Calculated properties

At the optB86b-vdW level, BaSe3 (barium triselenide) (#63) shows an E_form of -1.0 eV/atom.
At the PET-OMat-S (machine-learned potential) level, LaTi2AlC (P4/mmm) shows an E_form of -0.2 eV/atom.
At the r2SCAN+D3(BJ) level, Ga3SeS2 (#2) shows an E_form of -0.8 eV/atom.
According to r2SCAN+SOC, Ba2Rh2Zn (#166) (remark: doubtful: it includes the strain energy of another functional's geometry) has an E_form of -0.3 eV/atom.
At the r2SCAN+D3(BJ) level, Cu2InGaTe4 (I-4) (remark: doubtful: it includes the strain energy of another functional's geometry) shows an E_form of -0.3 eV/atom.
According to DFT-PBEsol, Al7As3Sb4 (#160) has an E_form of -0.2 eV/atom.
According to optPBE-vdW, Ti3Te2 (#139) has an E_form of -0.5 eV/atom.
According to MACE-MPA-0+D3(BJ) (machine-learned potential), CaBi2O4 (#12) has an E_form of -1.9 eV/atom.
According to DFT-HSE06, CdInAlTe4 (#82) has an E_form of -0.6 eV/atom.
According to OFR2, SrRuSi3 (#107) has an E_form of -0.4 eV/atom.
At the DFT-PBEsol level, Al6N2P3As (#156) shows an E_form of -0.5 eV/atom.
According to DFT-PBEsol, La2Fe3MoC4 (#21) has an E_form of -0.2 eV/atom.
According to TPSS, Na2MgC2O6 (#148) has an E_form of -1.9 eV/atom.
According to rVV10, GeSb2SeTe3 (R3m) has an E_form of -0.1 eV/atom.
According to DFT-PBEsol, KBTiO4 (#82) has an E_form of -2.7 eV/atom.
According to DFT-r2SCAN, SrAuZn3 (#107) has an E_form of -0.4 eV/atom.
According to PET-OMat-S (machine-learned potential), Ag3InSb2 (I4/mmm) has an E_form of 0.1 eV/atom.
According to SevenNet-0 (machine-learned potential), MgAg2SiSe4 (I-42m) has an E_form of -0.5 eV/atom.
According to r2SCAN+rVV10, VMn3Ge2C2 (#156) has an E_form of -0.2 eV/atom.
At the vdW-DF3-opt2 level, Ca4NAsTe (Cmcm) shows an E_form of -1.4 eV/atom.
According to DFT-PBEsol, Li3TaSSe3 (#160) has an E_form of -1.0 eV/atom.
According to LAK, CrMn2Ni (P4/mmm) (remark: doubtful: it includes the strain energy of another functional's geometry) has an E_form of 0.4 eV/atom.
According to DFT-r2SCAN, Ba4AgAu3Sb4 (C2) has an E_form of -1.0 eV/atom.
According to DFT-r2SCAN, Mg4GeSe2S3 (Cm) has an E_form of -1.3 eV/atom.
According to vdW-DF-C09, InGaB2N4 (Amm2) (remark: doubtful: it includes the strain energy of another functional's geometry) has an E_form of -0.6 eV/atom.
According to DFT-HSE06, Ti2Ir (#140) has an E_form of -0.7 eV/atom.
At the AM05 level, TaMo2 (#65) (remark: doubtful: it includes the strain energy of another functional's geometry) shows an E_form of -0.1 eV/atom.
According to optB86b-vdW, CdAl4P4Se (#160) has an E_form of -0.6 eV/atom.
At the rVV10 level, YZr2Al (#123) shows an E_form of -0.2 eV/atom.
According to DFT-r2SCAN, YInGaAlAs4 (#6) has an E_form of -0.6 eV/atom.
According to DFT-r2SCAN, stannite-type CCoTS (remark: not the ground state) has an E_form of -0.5 eV/atom.
At the PET-OMAD-S (machine-learned potential) level, In3AlP2Sb2 (#8) shows an E_form of -0.1 eV/atom.